Computed values

At the PBE0-D3(BJ)//ωB97X-D3(BJ) level, the gas-phase dissociation CF3OCF=CF2 → CF3OCCF2 + F (parent molecule: perfluoro(methyl vinyl ether)) (remark: not checked against measurements) shows a bond dissociation energy at 0 K of 5.16 eV.
At the r2SCAN+rVV10 with HSE06 band edges level, an Al_i center in InP (remark: a lower state may be missing) shows a highest stable charge of 3 e and a lowest stable charge of 0.00 e.
At the LC-ωPBE-D3(BJ)/SMD//B3LYP-D4 level, the aqueous cleavage of the Si-O bond of Si(OH)2-O in the ring Si(OH)2O(SiH2O) (a cluster model of strained SiO2) by OH⁻ (3 further explicit waters, etchant at 1 mol/L, associative path) (remark: this method missed its lab check; the change with temperature is unreliable) shows a log10 of the Eyring rate per bond in s⁻¹ (80 °C, 1 mol/L of etchant) of 6.7.
According to transition-state theory on rev-vdW-DF2//r2SCAN+rVV10, the reaction SiH3CH3(g) → SiH2CH3* + H* (dissociative adsorption) at the two atoms of one dimer (bare Si and bare Si) on clean Ge(001)-2×1, with its top layer of Si (2.56 nm² cell) (remark: r2SCAN+rVV10 missed its lab check on barriers) has a log10 of the rate of crossing the barrier in s⁻¹ (from the gas at 1 Torr, per free site, 300 °C) of 2.6, a log10 of the rate of crossing the barrier in s⁻¹ (from the gas at 1 Torr, per free site, 400 °C) of 2.5, a log10 of the rate of crossing the barrier in s⁻¹ (from the gas at 1 Torr, per free site, 500 °C) of 2.4, a log10 of the rate constant of crossing the barrier in s⁻¹ (from the adsorbed state, 300 °C) of 9.3, a log10 of the rate constant of crossing the barrier in s⁻¹ (from the adsorbed state, 400 °C) of 9.8 and a log10 of the rate constant of crossing the barrier in s⁻¹ (from the adsorbed state, 500 °C) of 10.1.
At the harmonic transition-state theory on rev-vdW-DF2 level, C2H2* → 2 CH* on Co/Si-terminated CoSi(100) (remark: this method missed its lab check on barriers) shows a log10 of the forward rate constant in s⁻¹ (200 °C) of -0.5, a log10 of the forward rate constant in s⁻¹ (300 °C) of 1.9, a log10 of the forward rate constant in s⁻¹ (400 °C) of 3.6, a log10 of the backward rate constant in s⁻¹ (300 °C, per site at unit coverages) of 2.3 and a log10 of the reaction probability per collision from the gas (300 °C) of 0.0.
At the LDA level, HfO2 (polar orthorhombic Pca2₁) doped with B on 6.25% of the cation sublattice and charge-balanced by vacancies on 1.56% of O sites (0 GPa, Hf30B2O63 quasirandom supercell, single configuration, single domain, 1-axis on the long axis, 3-axis on the polarization vector as defined from cubic fluorite) (remark: not checked against measurements) shows a piezoelectric constant e33 of -1.20 C/m², a piezoelectric constant e31 of -1.05 C/m², a piezoelectric constant e32 of -1.11 C/m², a piezoelectric constant e15 of -0.04 C/m² and a piezoelectric constant e24 of 0.58 C/m².
According to LDA, monoclinic (P21/c) HfO2 with Y on 12.5% of the cation sites and compensating vacancies on 3.12% of the O sites, with the dopants clustered on neighbouring sites (variable-cell relaxation to zero stress, Hf28Y4O62 supercell) (remark: not checked against measurements) has a shortest edge of the pseudocubic cell of 5.106 Å, a middle edge of the pseudocubic cell of 5.152 Å and a longest edge of the pseudocubic cell of 5.256 Å.
According to r2SCAN molecular dynamics, one impact of a neutral 5 eV F atom on clean Cu(111) surface (launched straight down at a 0 K slab, toward a spot 0.1 Å from the highest Cu atom, on a line 0.10 Å from a top Cu and 1.36 Å from another Cu 2.1 Å below the top, depths counted down from the highest host atom, negative values lying above it) (remark: the total energy wasn't well conserved; one trajectory, not a mean) has a gain in potential energy (at 54.6 fs) of 1.21 eV, a gain in potential energy (at 70.7 fs) of 1.24 eV and a gain in potential energy (at 113.4 fs) of 2.78 eV.
At the ωB97X-D3(BJ) level, gaseous BH2(NMe3)⁺ (singlet, cation of: dihydrido(trimethylamine)boron) shows a zero-point energy of 3.977 eV.
At the r2SCAN+rVV10 level, polar o-phase (Pca21) HfO2 containing uncompensated O vacancies at a site concentration of 1.56% ((001) layer strained 0% along both in-plane axes, Hf32O63 cell, single ferroelectric domain, long axis labeled 1, polarized along axis 3 relative to the fluorite structure) (remark: not checked against measurements) shows a piezoelectric constant d33,f of a clamped film (along its normal) of -3.87 pm/V.
At the RPBE//rev-vdW-DF2 level, a cyclopentadienyl (Cp) adlayer on Rh(111) (in-plane cell area 1.57 nm²) (remark: not checked against measurements) shows a mean formation energy per adsorbate (0.6 per nm², against CH4(g) and H2(g)) of 5.49 eV, a mean formation energy per adsorbate (1.3 per nm², against CH4(g) and H2(g)) of 5.56 eV, a mean formation energy per adsorbate (1.9 per nm², against CH4(g) and H2(g)) of 5.63 eV, a mean formation energy per adsorbate (2.5 per nm², against CH4(g) and H2(g)) of 5.76 eV and a mean formation energy per adsorbate (3.2 per nm², against CH4(g) and H2(g)) of 6.37 eV.
At the PBE0-D3(BJ)//ωB97X-D3(BJ) level, the gas-phase dissociative electron attachment e⁻ + TaF4(SMe) → TaF3(SMe)⁻ + F (remark: not checked against measurements) shows a thermochemical threshold energy at 0 K of 4.48 eV.
According to HSE06, a Sb_Si center in Si2N2O [#36] (charge 0, spin 1/2, about C1 symmetry, nucleus: Si with 1 O at 1.64 Å and 3 N at 1.71 to 1.73 Å, 3.09 Å from the atom with the most spin) (remark: the isotropic part lacks core polarization) has a principal ²⁹Si hyperfine value (smallest in size) of 8.26 MHz, a principal ²⁹Si hyperfine value (middle in size) of 10.8 MHz and a principal ²⁹Si hyperfine value (largest in size) of 11.2 MHz.
At the PBEsol level, V grown pseudomorphically on Ta(100) (remark: the same calculation in r2SCAN+rVV10 missed its lab check on wetting; the program warned about an electronic state) shows a binding energy per atom of the first monolayer against free atoms (positive if bound) of 5.94 eV.
According to PBE0-D3(BJ)/SMD//B3LYP-D4 with no outer waters, the conversion of [TaO(OH)3(H2O)2] to [Ta(C2H3O2)(OH)4(H2O)] in water with uptake of C2H4O2 and release of H2O (ligand, in any protonation state: acetate) (remark: not checked against measurements, and ωB97M-V/SMD's mean absolute error on binding constants is 8.1 log units) has a log10 of the equilibrium constant at 25 °C of 5.1.
At the HSE06 level, interstitial H near the Si(110)/SiO2 interface (z = 5.2 Å into a-SiO2 (z = 0 at interface 2), nearest bonded atoms 1 O at q = +1 and 1 Si at q = -1) (remark: one site in one model; a metastable level; a lower state of another sort isn't counted; this method missed its lab check) shows a transition level above valence band of Si (0/-1) of 0.63 eV, a transition level below conduction band of Si (0/-1) of 0.50 eV, a transition level above valence band of amorphous SiO2 (0/-1) of 4.22 eV and a transition level below conduction band of amorphous SiO2 (0/-1) of 3.25 eV.